Calculated properties

r²SCAN+rVV10 gives a freestanding corundum-type Ga2O3 (α phase, R-3c) nanosheet with (0001) faces and a thickness of 6 cation layers (clean slab, indexed to a 5.0 × 5.0 × 13.4 Å bulk cell) (remark: not checked against measurements) a surface stress f along the 4.99 Å cell axis (f > 0 for tension) of -2.91 N/m, a surface stress ⊥ 4.99 Å cell edge (+ tensile, − compressive) of -2.91 N/m and an abs. shear surface stress (along the 4.99 Å cell axis) of 0.01 N/m.
DD-PBE0 on HSE06 geometries predicts that a Ge_Zr center in monoclinic zirconium oxide (P2_1/c, No. 14) (charge +1, spin 1/2, about C1 symmetry, nucleus: O with 3 Zr at 2.06 to 2.15 Å, 2.62 Å from the atom with the most spin) has an isotropic hyperfine parameter a for ¹⁷O of -10.4 MHz, an axial component of the ¹⁷O hyperfine tensor, (A∥ − A_iso)/2 of -13.2 MHz, a quadrupolar coupling constant χ of oxygen-17 of -0.78 MHz and a ∫(ρ↑ − ρ↓) dV over the atom's Voronoi cell of 0.077 electrons.
HSE06 (relaxed in HSE06) gives one added water molecule (whole or as two hydroxyls) in amorphous In-Zn oxide (In:Zn = 1:3) (at a site beside a void where it rests at charge 0 as two hydroxyls, with O bonded to Zn at 2.05 Å, Zn at 2.10 Å, In at 2.15 Å, and O bonded to Zn at 2.04 Å, Zn at 2.08 Å, Zn at 2.10 Å, Fermi level at the conduction band minimum, against water vapour) (remark: a learned potential made the glass; not checked against measurements, and a related check on crystals missed; without dispersion; one site in one model) a defect formation energy, q = 0 of -0.59 eV.
ωB97M-V//r²SCAN+rVV10 gives the etch step *Al + *OH + HCl(g) → *Al-Cl + H2O(g) (HCl turning OH into H2O) on hydroxylated α-Al2O3(0001), with 15.3 bridging OH per nm² (1.37 nm² cell) (remark: not checked against measurements) an adsorption energy before reaction (negative if bound) of -0.38 eV and an energy of the separated products relative to the separated reactants of 0.32 eV.
HSE06 on r²SCAN geometries predicts that an O atom (bonded to 4 In; 3.56 Å from the defect) at an O vacancy (charge +2; the missing O was bonded to 2 In and 1 Ga; nearest metals In at 2.1 Å, In at 2.4 Å, Ga at 2.6 Å, Ga at 3.6 Å and In at 3.7 Å) in a-In-Ga-O (cation ratio In:Ga = 1:1) (remark: such values missed their lab check; a learned potential made the glass; includes a lasting rearrangement of the glass) has a ¹⁷O C_Q of -3.15 MHz.
rev-vdW-DF2 predicts that the splitting of surface-bound (CH3)3CNH2 into surface-bound (CH3)3CNH and one hydrogen adatom on the (001) face of beta-Mo2N terminated by molybdenum and nitrogen (remark: not checked against measurements) has a reaction energy with each species adsorbed separately of -0.25 eV.
B2GP-PLYP-D3(BJ)//ωB97X-D3(BJ) gives the gas-phase dissociation Mg(SiH3)Cl → Mg(SiH3) + Cl (remark: not checked against measurements) a ΔE_diss(0 K) of 4.78 eV.
transition-state theory on rev-vdW-DF2//r²SCAN+rVV10 gives the reaction HfCp2Cl2 → HfC10H10Cl* + Cl* (HfCp2Cl2 = dichlorobis(cyclopentadienyl)hafnium) on non-crystalline Ta2O5 with 4.7 surface OH groups per square nanometer (1.27 nm² surface unit cell, gas-phase pressure of 10 Pa) (remark: this method missed its lab check on sticking probabilities; one patch of a glass that a learned potential made; the slab has a lower form; with estimated vibrations) a log k (base 10, k in s⁻¹) for the surface reaction from the adsorbed state at 250 °C of 4.8.